According to PET-OMAD-S (machine-learned potential), In5AsSb4 (space group R-3m) (remark: without LO-TO splitting) has a top zone-centre optical mode of 117 cm-1. According to DFT (PBEsol), AlHfRh (space group #62) (remark: without LO-TO splitting) has a top zone-centre optical mode of 339 cm-1. At the PET-MAD-S 1.6 (machine-learned potential) level, AgAuBaGe2 (space group #119) (remark: without LO-TO splitting) shows a top zone-centre optical mode of 190 cm-1. According to DFT (r2SCAN), AlC2CrTi4 (space group #187) (remark: without LO-TO splitting) has a top zone-centre optical mode of 637 cm-1. At the MACE-MPA-0 (machine-learned potential) level, ScHfTaO6 (space group P42nm) (remark: without LO-TO splitting) shows a top zone-centre optical mode of 797 cm-1. At the DFT (PBEsol) level, As2CoMo (space group #194) (remark: without LO-TO splitting) shows a top zone-centre optical mode of 283 cm-1. According to MACE-MPA-0 (machine-learned potential), AlCu3Ti2 (space group #194) (remark: without LO-TO splitting) has a top zone-centre optical mode of 372 cm-1. At the DFT (PBEsol) level, CaSc4Zn5 (space group #123) (remark: without LO-TO splitting) shows a top zone-centre optical mode of 222 cm-1. According to DFT (PBEsol), Ni2ScZr2 (space group #127) (remark: without LO-TO splitting) has a top zone-centre optical mode of 222 cm-1. According to DFT (PBEsol), Au2CuTi (space group #123) (remark: without LO-TO splitting) has a top zone-centre optical mode of 208 cm-1. At the DFT (PBEsol) level, GeIrMg (space group #189) (remark: without LO-TO splitting) shows a top zone-centre optical mode of 308 cm-1. At the DFT (PBEsol) level, CuSe2Te2 (space group #15) (remark: without LO-TO splitting) shows a top zone-centre optical mode of 206 cm-1. At the DFT (PBEsol) level, Al4CuRu (space group #123) (remark: without LO-TO splitting) shows a top zone-centre optical mode of 316 cm-1. According to DFT (PBEsol), F3InTl (space group #139) (remark: without LO-TO splitting) has a top zone-centre optical mode of 397 cm-1. At the DFT (PBEsol) level, HfNiSc (space group #62) (remark: without LO-TO splitting) shows a top zone-centre optical mode of 240 cm-1. According to PET-OMAD-S (machine-learned potential), MgYGe (space group I4/mmm) (remark: without LO-TO splitting) has a top zone-centre optical mode of 287 cm-1. At the DFT (PBEsol) level, Ba2Pt (space group #166) (remark: without LO-TO splitting) shows a top zone-centre optical mode of 106 cm-1. At the SevenNet-l3i5 (machine-learned potential) level, NaO6Pb2Ru (space group #14) (remark: without LO-TO splitting) shows a top zone-centre optical mode of 562 cm-1. At the EAM (force field) level, Al2CoTi (space group #160) (remark: doubtful: it relaxed to a cell whose proportions differ from the given one's by over 8%; without LO-TO splitting) shows a top zone-centre optical mode of 306 cm-1. At the DFT (PBEsol) level, Mo2N4NbTi (space group #187) (remark: without LO-TO splitting) shows a top zone-centre optical mode of 630 cm-1. According to DFT (PBEsol), Al5Pd6 (space group #71) (remark: without LO-TO splitting) has a top zone-centre optical mode of 345 cm-1. At the DFT (PBEsol) level, GaAl2PSb2 (space group Imm2) (remark: without LO-TO splitting) shows a top zone-centre optical mode of 419 cm-1. According to MACE-MPA-0 (machine-learned potential), CaLa2O6Zr (space group #148) (remark: without LO-TO splitting) has a top zone-centre optical mode of 630 cm-1. According to DFT (PBEsol), Mg5Sb (space group #65) (remark: without LO-TO splitting) has a top zone-centre optical mode of 247 cm-1.